Computed values

* unsupported (-111) nanosheet comprising 5 cationic layers of m-ZrO2 (P21/c), HCl coverage of 1 per 44 Å² on each side: r²SCAN+rVV10 (remark: not checked against measurements) change from the bulk in the spacing between cation layers 1 and 2 (counted from the surface, mean of both faces) -0.6 %, change from the bulk in the spacing between cation layers 2 and 3 (counted from the surface, mean of both faces) 0.1 %
* free-standing HfO2 slab (parent phase: tetragonal P42/nmc, orientation: (112), cation layers: 8), indexing cell: 3.6 × 3.6 × 5.2 Å, surface substitution: O → 2 F, count on each face: 2 per 36 Å² cell: r²SCAN+rVV10 (remark: not checked against measurements; it may have no barrier to the lower form; only metastable) change from the bulk in the spacing between cation layers 1 and 2 (counted from the face with the higher vacuum level) -5.1 %, change from the bulk in the spacing between cation layers 2 and 3 (counted from the face with the higher vacuum level) 5.1 %, change from the bulk in the spacing between cation layers 3 and 4 (counted from the face with the higher vacuum level) -0.5 %, change from the bulk in the spacing between cation layers 4 and 5 (counted from the face with the higher vacuum level) 2.1 %, change from the bulk in the spacing between cation layers 5 and 6 (counted from the face with the higher vacuum level) -0.5 %, change from the bulk in the spacing between cation layers 6 and 7 (counted from the face with the higher vacuum level) 5.8 %
* unsupported 3-cation-layer (001) slab cleaved from ferroelectric o-Hf0.5Zr0.5O2 (Pca21), polar axis c, Hf and Zr in alternate planes, 1×2 cell, with 1 × (O²⁻ added on the positive face and O²⁻ taken off on the negative face) per 53 Å² cell, faces named by its polarization as cut: r²SCAN+rVV10 (remark: not checked against measurements; the film left that phase as it relaxed, and what it became depends on the search) change from the bulk in the spacing between cation layers 1 and 2 (counted from the polarization's positive face) 2.6 %, change from the bulk in the spacing between cation layers 2 and 3 (counted from the polarization's positive face) 6.8 %
* unsupported (110) slab of rutile TiO2 (space group P42/mnm) containing 4 cation layers, 2×1 slab, coverage of 2 H2O per 38 Å² on each face: r²SCAN+rVV10 (remark: not checked against measurements) change from the bulk in the spacing between cation layers 1 and 2 (counted from the surface, mean of both faces) -0.1 %, change from the bulk in the spacing between cation layers 2 and 3 (counted from the surface, mean of both faces) 2.1 %